Simulation summary

With r2SCANh, we obtain for the (010) surface of CdPbAsP [Cc] (8.6 Å film) a calculated minimum direct band gap of 1.068 eV. Calculations on ordered Ge0.75Si0.25 [Pmm2] with mBEEF yield a calculated minimum direct band gap of 0.558 eV.